r2SCAN+SOC predicts that NbVInC in P3̄m1, #164 has an enthalpy of formation of -0.50 eV per atom.
PBEsol+SOC gives TiIrCoCu in F-43m (on the lattice of TiIrCoAl) a density of states within about 0.2 eV of the Fermi energy of 1.120 states/eV per atom, a largest on-site spin moment of 0.705 μB and a highest atom-resolved orbital moment mL in absolute value of 0.051 μB.
DFT-PBEsol predicts that YScInN3 in Imm2 (+1.5% uniaxial strain along [001]) has a hole conductivity effective mass (directional harmonic mean) of 0.522 mₑ, a strain energy of 2.338 meV atom⁻¹ and an axial stress under uniaxial loading (tensile positive) of 4.029 GPa.
DFT (r2SCAN) predicts that HfPd₂In in P4/mmm, #123 (-0.8% (001) biaxial strain) has a lattice parameter along the a axis of 3.339 Å, a unit-cell edge length c of 6.452 Å, a theoretical density of 11.68 g/cm^3, a mean nearest-neighbor separation of 2.823 Å, a d_min(Pd–first shell) of 2.784 Å and a maximum first-shell bond length around palladium of 2.950 Å.
HISS predicts that Ti4CrN4 in I4/m (+1.2% biaxial strain in the (001) plane) (remark: doubtful) has a cell volume per atom of 10.4 Å^3/atom.
PET-OMat-S (machine-learned potential) predicts that ZrNbAg₁₂Sb₂ in I4/mmm, #139 has an enthalpy of formation of 0.13 eV per atom.
DFT (r2SCAN) predicts that Ti₃Pd₃Si₂Ge in P6̄, #174 has a lattice parameter along the a axis of 6.488 Å, a unit-cell edge length c of 3.709 Å, a theoretical density of 7.266 g/cm^3 and a mean nearest-neighbor separation of 2.521 Å.
hybrid DFT (HSE06) gives BaFeMnP₂ in I4̄m2, #119 a total magnetic moment per atom of 0.80 μB/atom.